Relaxed structures from a DFT study of the reaction Ga-O-H* + SiH3(NiPr2) → Ga-O-SiH3* + HNiPr2 (next cycle's ligand exchange; following O-H* + GaMe3 → O-GaMe2* + CH4 and then O-GaMe2* + H2O → O-GaMe(OH)* + CH4 and then O-GaMe(OH)* + H2O → O-Ga(OH)2* + CH4; the grafted Ga is bonded to one O and one OH of the surface) on α-cristobalite SiO2(101) with 4.9 single silanols per nm²

They can include metastable forms, forms that only their symmetry keeps from distorting, and reference structures, such as a clean host or a free molecule. Many lattices were held, and may come from another functional. Learned potentials proposed many of the starting structures, and made any amorphous part.

A slab (6 C, 1 Ga, 34 H, 1 N, 66 O and 33 Si atoms), relaxed in r2SCAN+rVV10 with the first 40 atoms held:
141
Lattice="12.8567 0 0 -2.0524 12.6918 0 0 0 27.5" pbc="T T F"
H 7.08 2.814 6
H 3.353 5.987 6
H -0.375 9.16 6
H 8.755 12.333 6
H 1.73 0.184 6.474
H 10.859 3.357 6.474
H 7.132 6.53 6.474
H 3.405 9.703 6.474
O 5.86 1.102 7.332
O 2.133 4.275 7.332
O 11.262 7.448 7.332
O 7.535 10.621 7.332
Si 6.589 2.542 7.355
Si 2.862 5.715 7.355
Si -0.866 8.888 7.355
Si 8.264 12.061 7.355
Si 2.254 0.294 7.843
O 9.266 0.518 7.774
Si 11.383 3.467 7.843
O 5.539 3.691 7.774
Si 7.656 6.64 7.843
O 1.812 6.864 7.774
Si 3.929 9.813 7.843
O 10.942 10.037 7.774
O 0 2.816 7.898
O 9.129 5.989 7.898
O 5.402 9.162 7.898
O 1.675 12.335 7.898
Si 5.232 0.017 8.345
O 2.383 1.84 8.29
Si 1.505 3.19 8.345
O 11.512 5.013 8.29
Si 10.634 6.363 8.345
O 7.785 8.186 8.29
Si 6.907 9.536 8.345
O 4.058 11.358 8.29
O 7.806 2.577 8.414
O 4.078 5.75 8.414
O 0.351 8.923 8.414
O 9.48 12.096 8.414
Si 1.651 8.065 8.844
Si 10.78 11.24 8.849
Si 9.105 1.719 8.86
O 10.409 2.675 8.866
Si 5.374 4.892 8.853
O 6.681 5.845 8.869
O 2.956 9.017 8.869
O -0.774 12.193 8.867
O 5.251 0.697 9.805
O 1.54 3.82 9.832
O 10.667 6.979 9.839
O 6.943 10.145 9.841
O 1.445 7.458 10.326
O 10.575 10.657 10.343
O 8.925 1.16 10.368
O 5.137 4.341 10.353
O 0.119 2.125 11.243
O 1.817 11.643 11.152
Si 4.613 0.389 11.253
Si 0.904 3.542 11.286
O 9.234 5.296 11.275
Si 10.036 6.7 11.292
O 5.541 8.458 11.293
Si 6.304 9.893 11.297
O -0.128 4.737 11.641
O 5.292 11.09 11.648
O 3.574 1.553 11.667
O 9.006 7.897 11.653
Si 1.958 7.668 11.841
Si 9.414 1.328 11.908
Si 5.665 4.477 11.876
Si -1.726 10.851 11.852
O 7.139 3.842 11.994
O -0.257 10.215 12.014
O 10.897 0.721 12.11
O 3.42 7.011 12.06
O 2.119 9.227 12.211
O 5.804 0.415 12.342
O 9.508 2.883 12.348
O 5.799 6.034 12.332
Si 1.286 10.622 12.306
O -1.625 12.405 12.263
Si 12.443 1.088 12.375
O 2.061 3.547 12.413
Si 8.654 4.25 12.378
O 11.196 6.705 12.418
Si 4.947 7.405 12.37
O 7.479 9.872 12.419
Si 3.373 2.683 12.816
Si -0.315 5.874 12.778
O 0.924 6.913 12.826
Si 8.837 9.061 12.755
O 10.102 10.058 12.833
Si 5.046 12.229 12.789
O 8.393 0.511 12.856
O 4.655 3.679 12.852
O 1.513 11.289 13.734
O -0.226 1.756 13.849
O 8.799 4.876 13.869
O 5.013 8.093 13.868
H 8.643 5.818 14
H 5.88 8.431 14.127
H 0.683 1.8 14.181
O 8.632 8.308 14.199
O 4.696 11.554 14.198
O 3.029 2.054 14.264
H 12.035 4.347 14.322
O -0.416 5.219 14.259
H 0.605 8.937 14.53
H 3.587 1.402 14.735
H -1.093 8.596 14.835
Ga 2.972 11.441 14.798
H 2.967 6.991 14.892
H 3.791 9.12 14.949
H 9.015 8.733 14.97
H 1.908 5.651 15.334
C -0.145 8.86 15.315
O 3.199 9.651 15.523
H 3.62 5.592 15.741
C 2.754 6.255 15.668
H 0.342 6.851 15.804
H -0.258 9.848 15.775
O 4.528 0.123 15.869
H 2.474 9.028 15.978
H 5.279 0.52 16.322
C 0.24 7.8 16.333
H 11.088 7.278 16.888
N 1.594 8.1 16.915
C 2.499 6.906 17.025
H 3.451 7.317 17.389
C -0.858 7.633 17.38
H 1.091 5.391 17.675
H -1.096 8.585 17.869
C 2.014 5.861 18.025
H 0.921 10.416 17.952
H 2.764 5.073 18.123
H -0.593 6.909 18.152
Si 1.638 9.174 18.314
H 3.069 9.452 18.566
H 1.836 6.285 19.017
H 1.039 8.607 19.546

A slab (6 C, 1 Ga, 34 H, 1 N, 66 O and 33 Si atoms), relaxed in r2SCAN+rVV10 with the first 40 atoms held:
141
Lattice="12.8567 0 0 -2.0524 12.6918 0 0 0 27.5" pbc="T T F"
H 7.08 2.814 6
H 3.353 5.987 6
H -0.375 9.16 6
H 8.755 12.333 6
H 1.73 0.184 6.474
H 10.859 3.357 6.474
H 7.132 6.53 6.474
H 3.405 9.703 6.474
O 5.86 1.102 7.332
O 2.133 4.275 7.332
O 11.262 7.448 7.332
O 7.535 10.621 7.332
Si 6.589 2.542 7.355
Si 2.862 5.715 7.355
Si -0.866 8.888 7.355
Si 8.264 12.061 7.355
Si 2.254 0.294 7.843
O 9.266 0.518 7.774
Si 11.383 3.467 7.843
O 5.539 3.691 7.774
Si 7.656 6.64 7.843
O 1.812 6.864 7.774
Si 3.929 9.813 7.843
O 10.942 10.037 7.774
O 0 2.816 7.898
O 9.129 5.989 7.898
O 5.402 9.162 7.898
O 1.675 12.335 7.898
Si 5.232 0.017 8.345
O 2.383 1.84 8.29
Si 1.505 3.19 8.345
O 11.512 5.013 8.29
Si 10.634 6.363 8.345
O 7.785 8.186 8.29
Si 6.907 9.536 8.345
O 4.058 11.358 8.29
O 7.806 2.577 8.414
O 4.078 5.75 8.414
O 0.351 8.923 8.414
O 9.48 12.096 8.414
Si 1.651 8.065 8.845
Si 10.78 11.24 8.848
Si 9.104 1.719 8.861
O 10.408 2.675 8.864
Si 5.373 4.891 8.85
O 6.681 5.843 8.867
O 2.956 9.017 8.866
O -0.775 12.194 8.866
O 5.246 0.701 9.802
O 1.554 3.823 9.827
O 10.662 6.98 9.839
O 6.941 10.15 9.84
O 5.126 4.326 10.342
O 1.455 7.458 10.329
O 10.578 10.661 10.343
O 8.924 1.16 10.368
O 0.119 2.128 11.223
O 1.826 11.646 11.155
Si 4.617 0.396 11.255
Si 0.911 3.54 11.274
O 9.23 5.295 11.273
Si 10.034 6.697 11.294
O 5.543 8.465 11.289
Si 6.3 9.902 11.297
O -0.124 4.74 11.609
O 3.572 1.557 11.668
O 9.011 7.894 11.669
O 5.29 11.096 11.656
Si 1.97 7.674 11.844
Si -1.72 10.862 11.849
Si 9.406 1.327 11.91
Si 5.66 4.471 11.861
O 7.134 3.829 11.971
O -0.252 10.228 12.014
O 10.896 0.732 12.109
O 3.43 7.014 12.069
O 2.115 9.231 12.214
O 5.814 0.434 12.333
O 9.503 2.884 12.348
O 5.808 6.029 12.297
Si 1.295 10.634 12.317
O -1.626 12.416 12.261
Si 12.443 1.1 12.364
O 2.055 3.548 12.412
Si 8.642 4.246 12.37
O 11.2 6.698 12.416
Si 4.963 7.406 12.37
O 7.481 9.88 12.418
Si 3.371 2.684 12.82
O 4.65 3.687 12.848
Si -0.308 5.866 12.751
O 0.926 6.911 12.823
Si 8.84 9.071 12.756
O 10.104 10.071 12.828
Si 5.035 12.231 12.804
O 8.393 0.507 12.862
O 1.515 11.3 13.742
O -0.217 1.79 13.83
O 8.768 4.876 13.862
O 5.064 8.062 13.87
H 8.574 5.811 13.99
H 5.887 8.525 14.066
H 0.695 1.82 14.159
O -0.405 5.179 14.226
O 8.656 8.324 14.206
O 4.677 11.564 14.209
O 3.032 2.067 14.271
H 12.128 4.27 14.251
H 0.607 9.032 14.536
H 3.599 1.409 14.744
H -1.105 8.641 14.686
H 3.122 7.108 14.924
Ga 2.954 11.428 14.867
H 1.946 5.779 15.021
H 8.871 8.837 14.988
C -0.199 8.872 15.251
H 3.794 9.33 15.338
C 2.768 6.278 15.537
H 3.587 5.559 15.621
H 0.255 6.815 15.6
O 4.525 0.258 15.773
H -0.36 9.812 15.791
O 3.057 9.79 15.767
H 5.289 0.69 16.165
C 0.119 7.724 16.187
H 2.031 8.66 16.222
H 10.973 7.167 16.632
N 1.474 7.973 16.848
C 2.373 6.738 16.929
H 0.873 5.202 17.21
C -0.999 7.489 17.189
H 3.269 7.103 17.447
C 1.743 5.612 17.729
H -1.263 8.406 17.726
H 2.472 4.804 17.819
H -0.768 6.709 17.916
H 0.759 10.213 18.072
Si 1.466 8.958 18.377
H 1.45 5.916 18.737
H 2.881 9.173 18.719
H 0.782 8.208 19.448

A slab (6 C, 1 Ga, 34 H, 1 N, 66 O and 33 Si atoms), relaxed in r2SCAN+rVV10 with the first 40 atoms held:
141
Lattice="12.8567 0 0 -2.0524 12.6918 0 0 0 27.5" pbc="T T F"
H 7.08 2.814 6
H 3.353 5.987 6
H -0.375 9.16 6
H 8.755 12.333 6
H 1.73 0.184 6.474
H 10.859 3.357 6.474
H 7.132 6.53 6.474
H 3.405 9.703 6.474
O 5.86 1.102 7.332
O 2.133 4.275 7.332
O 11.262 7.448 7.332
O 7.535 10.621 7.332
Si 6.589 2.542 7.355
Si 2.862 5.715 7.355
Si -0.866 8.888 7.355
Si 8.264 12.061 7.355
Si 2.254 0.294 7.843
O 9.266 0.518 7.774
Si 11.383 3.467 7.843
O 5.539 3.691 7.774
Si 7.656 6.64 7.843
O 1.812 6.864 7.774
Si 3.929 9.813 7.843
O 10.942 10.037 7.774
O 0 2.816 7.898
O 9.129 5.989 7.898
O 5.402 9.162 7.898
O 1.675 12.335 7.898
Si 5.232 0.017 8.345
O 2.383 1.84 8.29
Si 1.505 3.19 8.345
O 11.512 5.013 8.29
Si 10.634 6.363 8.345
O 7.785 8.186 8.29
Si 6.907 9.536 8.345
O 4.058 11.358 8.29
O 7.806 2.577 8.414
O 4.078 5.75 8.414
O 0.351 8.923 8.414
O 9.48 12.096 8.414
Si 1.65 8.066 8.845
Si 10.779 11.237 8.85
Si 9.104 1.716 8.865
O 10.407 2.674 8.867
Si 5.376 4.895 8.856
O 6.684 5.845 8.867
O 2.956 9.018 8.867
O -0.776 12.193 8.867
O 5.259 0.695 9.808
O 1.501 3.819 9.833
O 10.672 6.98 9.836
O 6.967 10.177 9.819
O 1.443 7.476 10.332
O 10.572 10.639 10.338
O 8.923 1.15 10.373
O 5.152 4.372 10.368
O 5.559 8.47 11.236
O 1.792 11.673 11.154
Si 4.606 0.409 11.254
O 0.093 2.144 11.293
Si 0.878 3.563 11.298
O 9.267 5.295 11.297
Si 10.046 6.716 11.294
Si 6.314 9.906 11.259
O 9.009 7.91 11.635
O 5.269 11.081 11.592
O 3.592 1.597 11.653
O -0.138 4.766 11.676
Si 1.982 7.697 11.838
Si -1.737 10.829 11.849
Si 9.39 1.299 11.923
Si 5.667 4.522 11.897
O 7.143 3.89 12.031
O 3.451 7.052 12.021
O -0.257 10.217 12.017
O 10.877 0.708 12.146
O 2.134 9.259 12.21
O -1.65 12.387 12.248
Si 1.284 10.644 12.309
O 5.789 0.398 12.358
Si 12.427 1.074 12.4
O 9.474 2.854 12.364
O 2.059 3.583 12.395
Si 8.673 4.251 12.393
O 5.802 6.072 12.376
O 11.21 6.752 12.416
Si 4.974 7.458 12.363
O 7.486 9.926 12.378
Si 8.805 9.068 12.748
Si 3.368 2.724 12.806
Si -0.3 5.925 12.8
O 0.958 6.94 12.833
O 10.109 10.019 12.838
Si 5.017 12.176 12.767
O 8.365 0.462 12.862
O 4.654 3.714 12.859
O 1.493 11.315 13.74
O 5.167 8.167 13.83
O -0.222 1.679 13.896
O 8.875 4.865 13.888
H 4.996 9.122 13.881
H 8.717 5.808 14.017
O 4.64 11.391 14.127
H 0.697 1.852 14.155
O 3.013 2.084 14.241
O 8.549 8.366 14.207
O -0.415 5.334 14.306
H 11.796 4.631 14.438
H 7.61 8.313 14.433
H -0.189 9.751 14.524
H -1.144 8.267 14.624
H 3.662 1.495 14.713
Ga 2.939 11.541 14.842
C -0.383 8.865 15.13
H 0.534 8.273 15.185
O 4.683 0.501 15.583
H -0.128 12.285 15.664
H 5.496 0.959 15.815
H 10.644 10.827 15.787
H 3.122 9.411 15.871
H 9.905 9.256 15.991
O 2.699 10.232 16.148
C 10.622 9.947 16.439
C -0.882 9.26 16.501
H 1.106 10.019 16.652
H -0.971 8.365 17.121
Si -0.059 11.95 17.093
N 0.186 10.124 17.188
H 10.252 10.242 17.424
H -1.29 12.302 17.823
H 1.124 12.468 17.797
H 2.12 8.344 17.88
H 0.578 7.512 18.167
C 1.242 8.303 18.525
C 0.55 9.655 18.588
H 1.28 10.393 18.937
H -1.391 8.908 19.219
H 1.572 8.026 19.529
C -0.651 9.655 19.517
H -1.143 10.629 19.56
H -0.318 9.404 20.526

A slab (6 C, 1 Ga, 34 H, 1 N, 66 O and 33 Si atoms), relaxed in r2SCAN+rVV10 with the first 40 atoms held:
141
Lattice="12.8567 0 0 -2.0524 12.6918 0 0 0 27.5" pbc="T T F"
H 7.08 2.814 6
H 3.353 5.987 6
H -0.375 9.16 6
H 8.755 12.333 6
H 1.73 0.184 6.474
H 10.859 3.357 6.474
H 7.132 6.53 6.474
H 3.405 9.703 6.474
O 5.86 1.102 7.332
O 2.133 4.275 7.332
O 11.262 7.448 7.332
O 7.535 10.621 7.332
Si 6.589 2.542 7.355
Si 2.862 5.715 7.355
Si -0.866 8.888 7.355
Si 8.264 12.061 7.355
Si 2.254 0.294 7.843
O 9.266 0.518 7.774
Si 11.383 3.467 7.843
O 5.539 3.691 7.774
Si 7.656 6.64 7.843
O 1.812 6.864 7.774
Si 3.929 9.813 7.843
O 10.942 10.037 7.774
O 0 2.816 7.898
O 9.129 5.989 7.898
O 5.402 9.162 7.898
O 1.675 12.335 7.898
Si 5.232 0.017 8.345
O 2.383 1.84 8.29
Si 1.505 3.19 8.345
O 11.512 5.013 8.29
Si 10.634 6.363 8.345
O 7.785 8.186 8.29
Si 6.907 9.536 8.345
O 4.058 11.358 8.29
O 7.806 2.577 8.414
O 4.078 5.75 8.414
O 0.351 8.923 8.414
O 9.48 12.096 8.414
Si 1.652 8.066 8.848
Si 9.102 1.717 8.861
O 10.408 2.672 8.868
Si 5.375 4.893 8.853
O 6.682 5.846 8.868
O 2.956 9.019 8.867
Si 10.781 11.239 8.853
O -0.775 12.195 8.866
O 5.281 0.69 9.804
O 1.51 3.815 9.836
O 10.663 6.976 9.838
O 6.939 10.182 9.822
O 1.456 7.48 10.34
O 8.897 1.151 10.365
O 5.146 4.349 10.357
O 10.593 10.657 10.351
O 1.751 11.685 11.124
Si 4.597 0.404 11.231
O 5.518 8.485 11.238
O 0.053 2.166 11.276
Si 0.859 3.574 11.292
O 9.214 5.318 11.296
Si 10.018 6.726 11.292
Si 6.279 9.922 11.263
O 3.569 1.6 11.574
O -0.133 4.799 11.65
O 8.997 7.938 11.62
O 5.237 11.093 11.625
Si 9.36 1.314 11.912
Si 5.644 4.502 11.89
Si 1.959 7.716 11.86
Si -1.757 10.863 11.877
O 10.841 0.706 12.122
O 7.118 3.873 12.051
O 3.426 7.075 12.089
O -0.277 10.265 12.103
O 2.113 9.286 12.201
O 9.465 2.872 12.34
O 5.775 6.058 12.341
Si 1.277 10.675 12.313
O -1.676 12.427 12.268
O 5.754 0.41 12.357
Si 12.38 1.104 12.389
O 2.028 3.561 12.41
Si 8.648 4.26 12.394
O 11.172 6.744 12.423
Si 4.968 7.452 12.36
O 7.447 9.923 12.387
Si 8.783 9.081 12.746
Si 3.348 2.692 12.75
O 4.612 3.703 12.844
Si -0.324 5.936 12.795
O 0.911 6.976 12.838
O 10.068 10.054 12.837
Si 4.986 12.209 12.792
O 8.332 0.497 12.86
O 1.618 11.387 13.71
O 5.239 8.129 13.836
O 12.54 1.748 13.874
O 8.857 4.866 13.889
H 5.215 9.096 13.888
H 8.762 5.816 14.019
H 3.333 1.012 14.226
H 0.589 1.909 14.172
O 3.047 1.934 14.159
O 8.55 8.371 14.203
O 4.662 11.459 14.18
O -0.426 5.291 14.277
H 11.818 4.555 14.383
H 7.617 8.258 14.427
Ga 3.019 10.915 14.803
H 10.843 8.135 15.13
H 3.57 8.613 15.079
H -0.357 8.751 15.108
O 3.027 9.268 15.531
H -1.397 11.073 15.489
H 9.842 10.416 15.696
C -1.148 8.358 15.754
H 0.723 10.506 15.797
H -0.797 7.416 16.186
C 10.77 10.649 16.223
O 2.44 11.933 16.346
C 11.313 9.362 16.826
H 3.137 12.261 16.924
H 10.554 11.408 16.976
Si 1.046 10.969 17.144
H 10.525 8.91 17.44
H 0.218 8.763 17.638
N -0.362 9.597 17.749
H 0.308 12.13 17.683
H 1.943 10.321 18.129
H 10.132 10.402 19.118
C -0.687 9.649 19.211
H -1.485 11.671 19.155
H 10.873 7.901 19.295
H -0.266 7.541 19.538
C 11.104 10.683 19.532
C -1.056 8.269 19.741
H 0.251 9.961 19.689
H 10.994 10.752 20.616
H -1.203 8.31 20.822

A slab (6 C, 1 Ga, 34 H, 1 N, 66 O and 33 Si atoms), relaxed in r2SCAN+rVV10 with the first 40 atoms held:
141
Lattice="12.8567 0 0 -2.0524 12.6918 0 0 0 27.5" pbc="T T F"
H 7.08 2.814 6
H 3.353 5.987 6
H -0.375 9.16 6
H 8.755 12.333 6
H 1.73 0.184 6.474
H 10.859 3.357 6.474
H 7.132 6.53 6.474
H 3.405 9.703 6.474
O 5.86 1.102 7.332
O 2.133 4.275 7.332
O 11.262 7.448 7.332
O 7.535 10.621 7.332
Si 6.589 2.542 7.355
Si 2.862 5.715 7.355
Si -0.866 8.888 7.355
Si 8.264 12.061 7.355
Si 2.254 0.294 7.843
O 9.266 0.518 7.774
Si 11.383 3.467 7.843
O 5.539 3.691 7.774
Si 7.656 6.64 7.843
O 1.812 6.864 7.774
Si 3.929 9.813 7.843
O 10.942 10.037 7.774
O 0 2.816 7.898
O 9.129 5.989 7.898
O 5.402 9.162 7.898
O 1.675 12.335 7.898
Si 5.232 0.017 8.345
O 2.383 1.84 8.29
Si 1.505 3.19 8.345
O 11.512 5.013 8.29
Si 10.634 6.363 8.345
O 7.785 8.186 8.29
Si 6.907 9.536 8.345
O 4.058 11.358 8.29
O 7.806 2.577 8.414
O 4.078 5.75 8.414
O 0.351 8.923 8.414
O 9.48 12.096 8.414
Si 1.651 8.066 8.849
Si 9.102 1.716 8.86
O 10.407 2.672 8.867
Si 5.377 4.895 8.851
O 6.682 5.847 8.866
O 2.955 9.019 8.865
Si 10.782 11.238 8.852
O -0.776 12.198 8.864
O 5.254 0.663 9.82
O 1.506 3.827 9.829
O 10.654 6.992 9.829
O 6.956 10.181 9.819
O 1.453 7.485 10.341
O 10.609 10.646 10.345
O 8.892 1.145 10.358
O 5.162 4.352 10.357
O 5.477 8.526 11.226
Si 6.267 9.945 11.249
O 1.722 11.707 11.233
Si 4.585 0.417 11.264
O 0.052 2.185 11.276
Si 0.843 3.602 11.282
O 9.204 5.338 11.281
Si 10 6.752 11.279
O 3.582 1.64 11.598
O -0.158 4.821 11.627
O 8.972 7.958 11.605
O 5.245 11.149 11.557
Si 9.359 1.318 11.902
Si 5.656 4.541 11.887
Si 1.952 7.71 11.864
Si 11.091 10.865 11.877
O 10.839 0.707 12.109
O 7.122 3.905 12.081
O 3.422 7.072 12.084
O 2.1 9.278 12.222
O -0.297 10.259 12.15
O -1.678 12.435 12.241
O 9.471 2.881 12.305
O 5.792 6.103 12.31
O 5.748 0.423 12.387
Si 12.377 1.11 12.373
O 2.016 3.605 12.397
Si 8.665 4.273 12.384
O 11.157 6.777 12.405
Si 4.957 7.482 12.353
O 7.415 9.931 12.393
Si 1.255 10.658 12.391
Si 3.345 2.757 12.747
Si 8.756 9.091 12.744
O 4.607 3.766 12.841
Si -0.354 5.951 12.783
O 0.91 6.955 12.837
O 10.033 10.076 12.821
Si 4.993 12.212 12.768
O 8.33 0.513 12.86
O 5.223 8.154 13.828
O 1.581 11.294 13.832
O 12.532 1.734 13.869
O 8.938 4.864 13.879
H 5.191 9.123 13.887
H 8.774 5.801 14.041
H 0.555 2.057 14.104
O 4.694 11.39 14.118
O 3.028 2.046 14.177
O 8.541 8.376 14.198
H 3.388 1.162 14.321
O -0.499 5.291 14.255
H 11.542 4.803 14.416
H 7.612 8.27 14.439
Ga 3.068 10.905 14.837
H 3.607 8.645 15.251
H -1.002 10.836 15.31
H 10.097 10.872 15.26
H -1.863 12.388 15.317
O 3.145 9.347 15.722
C 10.973 11.363 15.688
H 2.517 0.334 16.03
O 2.677 12.144 16.271
H 0.886 1.715 16.438
H 0.849 10.621 16.84
H 12.1 1.216 16.871
H 3.386 12.154 16.923
Si 0.978 12.077 17.019
H 10.128 9.269 17.186
C 10.874 11.285 17.202
C 0.184 1.609 17.264
H -0.989 9.375 17.458
H 9.92 11.728 17.51
H -0.014 2.608 17.66
C 10.908 9.845 17.689
N -0.894 12.068 17.906
H 1.475 12.581 18.325
C 0.746 0.745 18.379
H 1.679 1.203 18.733
H 10.735 9.78 18.768
H -0.699 11.547 18.761
H 11.686 0.208 19.267
C 12.645 0.646 19.559
H 12.442 1.643 19.956
H 0.211 0.044 20.37

A slab (6 C, 1 Ga, 34 H, 1 N, 66 O and 33 Si atoms), relaxed in r2SCAN+rVV10 with the first 40 atoms held:
141
Lattice="12.8567 0 0 -2.0524 12.6918 0 0 0 27.5" pbc="T T F"
H 7.08 2.814 6
H 3.353 5.987 6
H -0.375 9.16 6
H 8.755 12.333 6
H 1.73 0.184 6.474
H 10.859 3.357 6.474
H 7.132 6.53 6.474
H 3.405 9.703 6.474
O 5.86 1.102 7.332
O 2.133 4.275 7.332
O 11.262 7.448 7.332
O 7.535 10.621 7.332
Si 6.589 2.542 7.355
Si 2.862 5.715 7.355
Si -0.866 8.888 7.355
Si 8.264 12.061 7.355
Si 2.254 0.294 7.843
O 9.266 0.518 7.774
Si 11.383 3.467 7.843
O 5.539 3.691 7.774
Si 7.656 6.64 7.843
O 1.812 6.864 7.774
Si 3.929 9.813 7.843
O 10.942 10.037 7.774
O 0 2.816 7.898
O 9.129 5.989 7.898
O 5.402 9.162 7.898
O 1.675 12.335 7.898
Si 5.232 0.017 8.345
O 2.383 1.84 8.29
Si 1.505 3.19 8.345
O 11.512 5.013 8.29
Si 10.634 6.363 8.345
O 7.785 8.186 8.29
Si 6.907 9.536 8.345
O 4.058 11.358 8.29
O 7.806 2.577 8.414
O 4.078 5.75 8.414
O 0.351 8.923 8.414
O 9.48 12.096 8.414
Si 5.374 4.89 8.848
Si 1.652 8.065 8.848
Si 9.103 1.718 8.861
O 10.408 2.674 8.867
O 6.679 5.845 8.87
O 2.956 9.019 8.867
Si 10.784 11.241 8.85
O -0.774 12.198 8.865
O 5.262 0.69 9.806
O 1.511 3.845 9.819
O 10.658 6.98 9.837
O 6.928 10.156 9.839
O 5.134 4.304 10.334
O 1.469 7.471 10.339
O 10.615 10.661 10.349
O 8.91 1.151 10.363
O 1.79 11.677 11.183
Si 4.612 0.408 11.252
O 0.09 2.176 11.251
Si 0.868 3.598 11.276
O 9.21 5.316 11.281
Si 10.015 6.722 11.29
O 5.516 8.474 11.277
Si 6.282 9.91 11.294
O 3.568 1.586 11.617
O -0.146 4.8 11.645
O 8.988 7.928 11.63
O 5.263 11.097 11.662
Si 9.397 1.322 11.903
Si 5.665 4.454 11.853
Si 1.958 7.7 11.864
Si -1.722 10.883 11.868
O 7.136 3.821 11.995
O 10.881 0.715 12.098
O 3.42 7.04 12.113
O -0.254 10.267 12.111
O 2.128 9.264 12.208
O 9.507 2.882 12.324
O 5.813 6.022 12.253
Si 4.968 7.387 12.337
O -1.634 12.447 12.251
O 5.792 0.441 12.351
Si 12.417 1.121 12.369
O 2.056 3.616 12.371
Si 8.651 4.245 12.37
O 11.167 6.745 12.421
O 7.45 9.876 12.42
Si 1.302 10.655 12.355
Si 8.823 9.085 12.746
Si 3.343 2.718 12.755
O 4.638 3.691 12.841
Si -0.335 5.931 12.798
O 0.906 6.965 12.837
O 10.082 10.086 12.815
Si 5.021 12.24 12.806
O 8.378 0.511 12.86
O -0.284 1.784 13.845
O 1.612 11.327 13.778
O 8.809 4.853 13.869
O 5.149 8.009 13.863
H 8.629 5.788 14.014
H 6.039 8.301 14.107
H 0.62 1.95 14.151
O 2.961 2.039 14.182
O 8.602 8.361 14.201
O 4.689 11.561 14.219
O -0.438 5.291 14.279
H 3.245 1.135 14.367
H 11.813 4.553 14.401
H 3.989 8.717 14.694
H 9.221 8.599 14.898
Ga 3.057 11.147 14.885
O 3.224 9.189 15.14
H 9.383 11.111 15.349
H 10.49 12.475 15.447
H -1.723 10.83 15.489
C 10.306 11.466 15.818
H 3.18 8.934 16.068
H 2.444 0.124 16.2
H 0.751 1.627 16.54
O 2.608 11.627 16.541
H 0.394 10.439 16.84
H 11.883 1.463 16.917
Si 1.033 11.769 17.03
C 0.01 1.685 17.34
H 9.17 9.505 17.318
C 10.17 11.426 17.336
H 10.924 9.416 17.576
H 9.254 11.97 17.613
H -0.013 2.714 17.708
C 10.02 9.988 17.811
N -1.518 12.041 18.003
C 0.364 0.739 18.477
H 1.107 12.146 18.46
H -1.29 11.48 18.818
H 1.352 1.029 18.858
H 9.849 9.934 18.891
H 11.206 0.607 19.309
C 12.221 0.86 19.629
H 12.198 1.884 20.011
H 12.494 0.199 20.457
